Computed values

Calculations on Ni6AgAu [P4/mmm] (no spin) with r2SCAN meta-GGA yield a volume of 12 Å³ per atom. With LAK, we obtain for Ti3Pt2NiSi3 [P3m1, No. 156] (uniaxial [11-20] strain of +1%) a calculated smallest direct gap of 1.446 eV. Calculations on diphosphorus trisulfide [Pnma, No. 62] with rev-vdW-DF2 yield a mean electron mass of 0.35 electron masses. Calculations on strontium zincate [R-3m, No. 166] with r2SCAN+D3(BJ) yield a mean electron mass of 0.54 electron masses. Calculations on Y3PdCd2 [P4/mmm, No. 123] with r2SCAN meta-GGA yield a volume of 24 Å³ per atom. Calculations on TiGeO4 [I-4] (+1.5% biaxial strain in the (001) plane, other dimensions held) with HSE06 hybrid DFT (remark: doubtful) yield a hole mass (harmonic mean over directions) of 2.946 m_e. With r2SCAN meta-GGA, we obtain for Mg2NaAlTe4 [I-42m, No. 121] a volume of 34 Å³ per atom. Calculations on Gd2Ag2In [P4/mbm, No. 127] (in the Gd2Ni2In lattice) with DFT (PBEsol) yield a bulk modulus of 161 GPa. Calculations on Rb2NbSeCl5 [I4mm, No. 107] with LAK yield an onset of strong absorption (10 per μm) of 2.611 eV, a reflectance at 589 nm of 14.84 %, a refractive index at 589 nm of 2.253, an extinction coefficient at 589 nm of 0.003, a refractive index at 193 nm of 1.832 and an extinction coefficient at 193 nm of 0.550. With DFT (PBEsol), we obtain for Cr3Se4 [P-1, No. 2] a net moment of 0.0 μB per atom. Calculations on Mg2SnSiN4 [I-42m, No. 121] with DFT-LDA yield a calculated band gap of 1.4 eV. Calculations on WIr4Ag3 [I4/mmm] with optB88-vdW (remark: doubtful: it includes the strain energy of another functional's geometry) yield an energy of formation of 0.3 eV per atom.